Simulation summary

Calculations on a surface Ti atom (bonded to 4 O, and to 2 F of the adsorbate; 1.2 Å below the adsorbate-free surface's top heavy atom; Ti-O 1.78 to 2.08 Å, Ti-adsorbate F 1.98 to 2.06 Å) beside reacted MoF6 (split into F4MoO (with O from the slab, on O and Ti) and 2 × F (on Ti)) on bare TiO2 rutile (110) surface (at a coverage of 0.87/nm²) with HSE06 ΔSCF on r²SCAN+rVV10 geometries (remark: its lab check passed, but had no case like this; other products may be lower; less sure for a transition metal in a compound) yield a Ti 2p3/2 BE shift from the substrate signal of -0.04 eV.
Calculations on a surface Ti atom (bonded to 5 N, and to C of the adsorbate; level with the adsorbate-free surface's top heavy atom; one of 2 alike) beside reacted NiCp2 (split into C5H5Ni (on N) and C5H5 (on Ti)) on clean TiN(100) surface (at a coverage of 0.86/nm²) with RPBE ΔSCF on r²SCAN+rVV10 geometries (remark: its lab check passed, but had no case like this; other products may be lower) yield a Ti 2p3/2 BE shift from the substrate signal of 0.17 eV.